At the DFT (r2SCAN) level, Ga2 La1 Pt1 Ru1 (space group No. 129) shows a unscreened plasma energy of free electrons of 3.64 eV, a least unscreened plasma energy over polarisations of 2.93 eV, a lowest plasmon of 12.99 eV, a plasmonic quality −ε1/ε2 at 633 nm of 0.16, a sunlight absorbed by an opaque piece of 41 % and a daylight through a 10 nm film of 25 %.
At the r2SCAN+rVV10 level, Rb1 Te5 Ti1 U1 (space group No. 51) shows a states at Fermi level with spin-orbit coupling of 0.30 per eV per atom.
At the DFT (r2SCAN) level, Sr2ZnTeS5 (space group Cmc21) shows an electrons per atom (filled shells, Zn 3d) of 10, a band centre from the valence band top (filled shells, Zn 3d) of -6.16 eV, an electrons per atom (filled shells, Te 5s) of 1.9, a band centre from the valence band top (filled shells, Te 5s) of -11.36 eV, an electrons per atom (filled shells, Te 5p) of 3.0 and an electrons per atom (filled shells, S 3p) of 5.1.
At the DFT (r2SCAN) level, Ba3Cu4As4 (space group C2/m) shows an electrons per atom (filled shells, As 4p) of 4.4 and a band centre from the Fermi level (filled shells, As 4p) of -3.27 eV.
According to DFT (r2SCAN), Cr2C (space group Pbcn) (remark: metallic, and in good metals electrons carry most of the heat) has a bulk over shear modulus of 1.29, a longitudinal sound speed of 6.85 km/s, a transverse sound speed of 4.23 km/s, a mean sound speed of 4.67 km/s, a Debye temperature of 634 K and a minimum lattice thermal conductivity of 1.8 W/(m K).
According to DFT (r2SCAN), TiCo6Zn5 (space group P2/m) has a mean Bader basin volume (Ti) of 9.4 Å³, a mean Bader basin volume (Co) of 12.8 Å³ and a mean Bader basin volume (Zn) of 12.0 Å³.
According to DFT (r2SCAN), Ag2 La1 Sr1 (space group No. 38) has a mean Bader basin volume (Sr) of 21.6 Å³, a mean Bader basin volume (La) of 28.5 Å³ and a mean Bader basin volume (Ag) of 34.7 Å³.
At the DFT (r2SCAN) level, Co1 P2 V1 (space group No. 26) shows a states at the Fermi level of 0.30 per eV per atom.
According to DFT (r2SCAN), Al2 Pt9 V1 (space group No. 123) has a sizes of spin moments (with spin-orbit coupling, V) of 1.30 μB and a net spin moment (with spin-orbit coupling) of 0.81 μB per formula unit.
According to r2SCAN+rVV10, Ba3 Ca1 Te4 (space group No. 65) has a hole mass (along b) of 0.60 m_e, a hole mass (along c) of 0.64 m_e and a hole mass (along a) of 0.67 m_e.
According to DFT (r2SCAN), AgSbOSe (space group P21) has a mean Bader charge (Ag) of 0.30 e, a mean Bader charge (Sb) of 1.66 e, a mean Bader charge (O) of -1.28 e and a mean Bader charge (Se) of -0.69 e.
According to r2SCAN+rVV10, Ba2 Ca1 Se3 (space group No. 164) has a distance to the next valence band of 0.03 eV.
According to r2SCAN shifted to the HSE06 gap, orthorhombic Nd₂TiO₅ has a refractive index at 589 nm (along a) of 2.03, a refractive index at 589 nm (along b) of 2.02 and a refractive index at 589 nm (along c) of 2.03.
At the DFT (r2SCAN) level, Ba2 Ga5 Ge3 (space group No. 72) shows a field gradient Vzz (Ba) of 2.31 ×10²¹ V/m², a field gradient's asymmetry (Ba) of 0.18, a quadrupole coupling size (Ba) of 13.2 MHz and a highest NQR line (Ba) of 6.63 MHz.
At the r2SCAN+U level, K3Cu2HP4O14 (space group P-1) shows a volume of 13.5 Å³/atom.
According to r2SCAN+U+rVV10 shifted to the HSE06 gap, Cl6 Li1 Mo1 Tl1 (space group No. 5) has a computed onset above band gap of 0.15 eV, an onset of direct absorption at 10 per μm of 2.98 eV, a direct absorption at 589 nm of 3.8 per μm and an efficiency of an ideal solar cell 0.5 μm thick by direct absorption of 27.7 %.